With HSE06, we obtain for triclinic AlInSSe3Zn (space group P1) a maximum phonon frequency at Γ (simulation cell) of 422.3 cm^-1 and a mixing enthalpy with respect to I-4 ZnInAlS4 and I-4 ZnInAlSe4 of 3.082 meV per atom.
Calculations on KRbSnCl6 (space group P3m1) with PBEsol yield a maximum phonon frequency at Γ (simulation cell) of 298.8 cm^-1.
Calculations on chalcopyrite AgAlS2 (space group I-42d) with r2SCAN yield a maximum phonon frequency at Γ (simulation cell) of 440.8 cm^-1.
With r2SCAN, we obtain for zinc blende germanium carbide (space group F-43m) a maximum phonon frequency at Γ (simulation cell) of 671.8 cm^-1.
With r²SCAN+D3(BJ), we obtain for orthorhombic SiTe2 (silicon ditelluride) (space group Ibam) a maximum phonon frequency at Γ (simulation cell) of 413.4 cm^-1.
Calculations on NaLaHf2O6 (space group R3) with r2SCAN yield a maximum phonon frequency at Γ (simulation cell) of 813.9 cm^-1.
Calculations on orthorhombic Hg4SSe2Te (space group Amm2) with PBEsol yield a maximum phonon frequency at Γ (simulation cell) of 233.4 cm^-1 and a mixing enthalpy with respect to Amm2 Hg4S3Te and Amm2 Hg4Se3Te of 4.391 meV per atom.
Calculations on orthorhombic AlAs2In3P2 (space group Pmm2) with PET-OMAD-S (machine-learned potential) yield a maximum phonon frequency at Γ (simulation cell) of 390.4 cm^-1 and a mixing enthalpy with respect to Pmm2 In3AlP4 and Pmm2 In3AlAs4 of 2.990 meV per atom.
With PBEsol, we obtain for La2O3 (space group C2/m) a maximum phonon frequency at Γ (simulation cell) of 527.2 cm^-1.
Calculations on monoclinic HfLi4O6Pt (space group C2) with r²SCAN+D3(BJ)-ATM yield a maximum phonon frequency at Γ (simulation cell) of 629.9 cm^-1 and a mixing enthalpy with respect to C2/m Li2PtO3 and C2/m Li2HfO3 of 3.597 meV per atom.
With r2SCAN, we obtain for 9R-ZnS (space group R3m) a maximum phonon frequency at Γ (simulation cell) of 339.3 cm^-1.
Calculations on Mg2CdZnTe4 (space group Cm) with HSE06 yield a maximum phonon frequency at Γ (simulation cell) of 265.2 cm^-1 and a mixing enthalpy with respect to Cm Cd3ZnTe4 and Cm Mg3ZnTe4 of 1.131 meV per atom.
With HSE06+D3, we obtain for monoclinic ordered Hf0.5Zr0.5Br4 (space group P2) a maximum phonon frequency at Γ (simulation cell) of 285.2 cm^-1 and a mixing enthalpy with respect to P2/c ZrBr4 and P2/c HfBr4 of 0.106 meV per atom.
With PBEsol, we obtain for cubic ordered Cd0.75Hg0.25Se (space group P-43m) a maximum phonon frequency at Γ (simulation cell) of 183.5 cm^-1 and a mixing enthalpy with respect to F-43m CdSe and F-43m HgSe of 3.585 meV per atom.
Calculations on galena (lead sulfide) (space group Fm-3m) with LDA yield a maximum phonon frequency at Γ (simulation cell) of 238.1 cm^-1.
Calculations on orthorhombic ClCuS2 (space group C2221) with rVV10 yield a maximum phonon frequency at Γ (simulation cell) of 615.9 cm^-1.
Calculations on Ba2SrSiO5 (space group I4/mcm) with r2SCAN yield a maximum phonon frequency at Γ (simulation cell) of 904.7 cm^-1.
With EAM (force field), we obtain for Zr2Ta2AgAu (space group P4mm) (remark: doubtful: it relaxed to a cell whose proportions differ from the given one's by over 8%) a maximum phonon frequency at Γ (simulation cell) of 179.7 cm^-1 and a mixing enthalpy with respect to P4/nmm ZrTaAg and P4/nmm ZrTaAu of -4.533 meV per atom.
With r2SCAN, we obtain for trigonal Al2CaGeO8Si (space group P3) a maximum phonon frequency at Γ (simulation cell) of 1136 cm^-1 and a mixing enthalpy with respect to P-3 CaAl2Si2O8 and P-3 CaAl2Ge2O8 of 5.104 meV per atom.
Calculations on orthorhombic AlGaMgO4 (space group Cmc21) with r2SCAN yield a maximum phonon frequency at Γ (simulation cell) of 777.0 cm^-1 and a mixing enthalpy with respect to Cmcm MgAl2O4 and Cmcm MgGa2O4 of 6.025 meV per atom.
Calculations on CdPb3Sn2Se4Te2 (space group C2) with PET-OMat-S (machine-learned potential) yield a maximum phonon frequency at Γ (simulation cell) of 132.7 cm^-1.
Calculations on triclinic Br3Cl3RbScZn (space group P1) with r2SCAN yield a maximum phonon frequency at Γ (simulation cell) of 309.3 cm^-1 and a mixing enthalpy with respect to P312 RbScZnBr6 and P312 RbScZnCl6 of -0.541 meV per atom.
Calculations on monoclinic CaRa3Se3Sr2Te3 (space group Cm) with PBEsol yield a maximum phonon frequency at Γ (simulation cell) of 158.6 cm^-1, a mixing enthalpy with respect to R3m RaSrSeTe and R3m RaCaSeTe of 3.462 meV per atom and a hole conductivity effective mass (directional harmonic mean) of 0.409 m0.
With PET-OMat-S (machine-learned potential), we obtain for tetragonal CoPt2Sc3 (space group P4/mmm) a maximum phonon frequency at Γ (simulation cell) of 273.9 cm^-1.
With MACE-MPA-0 (machine-learned potential), we obtain for tetragonal AgCMnSc2 (space group P4/mmm) (uniaxially strained by +0.5% along [001]) a maximum phonon frequency at Γ (simulation cell) of 583.4 cm^-1, an E_strain of 0.137 meV per atom and a uniaxial stress (+ tensile, − compressive) of 0.547 GPa.
With MACE-MPA-0+D3(BJ) (machine-learned potential), we obtain for CuCl3 (space group C2/m) (-3.6% uniaxial strain along [001]) a maximum phonon frequency at Γ (simulation cell) of 267.6 cm^-1, an E_strain of 1.053 meV per atom and a uniaxial stress (+ tensile, − compressive) of -0.437 GPa.
Calculations on ZnIn3PTe3Se (space group P1) with HSE06 yield a maximum phonon frequency at Γ (simulation cell) of 320.7 cm^-1 and a mixing enthalpy with respect to P1 ZnIn3PTe4 and P1 ZnIn3PSe4 of 4.508 meV per atom.
With MACE-MPA-0 (machine-learned potential), we obtain for orthorhombic PbSe3Sn3Te (space group Amm2) (remark: doubtful: the cells may differ in a second way, such as a distortion that only some of them made, so their differences needn't come from the stated change) a maximum phonon frequency at Γ (simulation cell) of 145.7 cm^-1 and a mixing enthalpy with respect to Cmmm PbSn3Te4 and Cmmm PbSn3Se4 of 9.657 meV per atom.
With r2SCAN, we obtain for Zn2AlIn3O8 (space group R-3m) a maximum phonon frequency at Γ (simulation cell) of 635.6 cm^-1 and a mixing enthalpy with respect to Fd-3m ZnAl2O4 and Fd-3m ZnIn2O4 of 53.41 meV per atom.
With PET-OMAD-S (machine-learned potential), we obtain for MgHfIrGa (space group F-43m) a maximum phonon frequency at Γ (simulation cell) of 312.8 cm^-1.
Calculations on TiMo2 (space group Fd-3m) with PBEsol yield a maximum phonon frequency at Γ (simulation cell) of 370.4 cm^-1, a Poisson's ratio (Voigt–Reuss–Hill average) of 0.354, a longitudinal wave velocity of the polycrystalline aggregate of 6.075 km/s, a transverse elastic wave velocity in the polycrystal of 2.884 km/s and a Debye temperature from elastic constants of 379.9 K.
With HSE06, we obtain for monoclinic Cu2KNaSeTe (space group C2/m) a maximum phonon frequency at Γ (simulation cell) of 201.6 cm^-1 and a mixing enthalpy with respect to P-3m1 KNaCu2Te2 and P-3m1 KNaCu2Se2 of 9.086 meV per atom.